First-principles data

| formula | space group | case | functional | result |
|---|---|---|---|---|
| monoclinic Sb2F7(011) slab | P2_1/m | outermost layer half a layer of F, subsurface half a layer of F and F | r2SCAN+rVV10 | perpendicular relaxation of the outermost fluorine atoms away from the slab's central plane -0.20 angstrom |
| rhombohedral Ba6In5N(10-11) slab | R-3c | outermost layer In, subsurface Ba | r2SCAN | WF 2.6 eV |